DFT results

At the harmonic transition-state theory on r²SCAN+rVV10//rev-vdW-DF2 level, the reaction Rh(EtCp)(cod)* → Rh(cyclo[CH2CH2CHCHCH2CHCHCH])(EtCp)* + H* on Rh(211) precovered with 11.2 H per nm² (1.78 nm² cell, cod: 1,5-cyclooctadiene) (remark: the same calculation in rev-vdW-DF2 missed its lab check on clean surfaces' barriers; the barrier may be too high, as the path starts above the reactants' lowest state; the slab's lower magnetic state isn't used; may be too fast, as any rise to the separated fragments isn't counted) shows a log10 γ (reaction probability per gas-phase collision with the surface, no blocking by the layer, 300 °C) of 0.0.
According to harmonic transition-state theory on r²SCAN+rVV10//rev-vdW-DF2, the reaction Ru(EtCp)(dmpd)* → Ru(EtCp)* + dmpd* on Ru(10-15) precovered with 5.9 O per nm² (1.69 nm² cell, dmpd: 2,4-dimethylpentadienyl) (remark: the same calculation in rev-vdW-DF2 missed its lab check on clean surfaces' barriers; the barrier may be far too high, as the path may not begin at the reactant's lowest pose; the layer rearranges into a higher form than its reference, and a lower one may exist; the search may have missed a lower arrangement of the layer; may be too fast, as any rise to the separated fragments isn't counted) has a log10 γ (reaction probability per gas-phase collision with the surface, no blocking by the layer, 300 °C) of 0.0.
At the harmonic transition-state theory on rev-vdW-DF2 level, N$_2$H$_4$* decomposition to NH$_2$NH* + H* over Ir(211) in the presence of coadsorbed ethylcyclopentadienyl (EtCp) at 1.6 nm⁻² (1.82 nm² cell) (remark: this method missed its lab check on clean surfaces' barriers; any barrier to entering the layer is left out) shows a log10 γ (reaction probability per gas-phase collision with the surface, no blocking by the layer, 300 °C) of 0.0.
At the harmonic transition-state theory on r²SCAN+rVV10//rev-vdW-DF2 level, breakdown of Zn(C$_2$H$_5$)$_2$* into Zn(C$_2$H$_5$)* and C$_2$H$_5$* on an Mo(110) surface carrying a preadsorbed Cl layer of 8.0 atoms per nm² (1.12 nm² cell) (remark: the same calculation in rev-vdW-DF2 missed its lab check on clean surfaces' barriers; the saddle has no imaginary mode on a rigid slab; the layer rearranges into a higher form than its reference, and a lower one may exist; may be too fast, as any rise to the separated fragments isn't counted) shows a log10 γ (reaction probability per gas-phase collision with the surface, no blocking by the layer, 300 °C) of -0.9.
At the harmonic transition-state theory on RPBE//rev-vdW-DF2 level, the reaction Co(tmeda)Cl2* → CoCl2* + tmeda* on Si-terminated CoSi2(111) precovered with 6.1 I per nm² (1.49 nm² cell, tmeda: tetramethylethylenediamine) (remark: the layer rearranges into a higher form than its reference, and a lower one may exist; the search may have missed a lower arrangement of the layer; getting through the layer probably has a higher barrier; may be too fast, as any rise to the separated fragments isn't counted) shows a log10 γ (reaction probability per gas-phase collision with the surface, no blocking by the layer, 300 °C) of -28.5.
At the harmonic transition-state theory on r²SCAN+rVV10//rev-vdW-DF2 level, the reaction Si2H6* → 2 SiH3* on Si-terminated tetragonal MoSi2(112) precovered with 19.4 Mo per nm² (1.24 nm² cell) (remark: the same calculation in rev-vdW-DF2 missed its lab check on clean surfaces' barriers; the surface itself rearranges; the layer rearranges into a lower form than its reference; the path may rise further; only an estimate, as no saddle converged; further bonds break past the saddle) shows a base-10 logarithm of the reactive sticking coefficient at 300 °C of 0.0.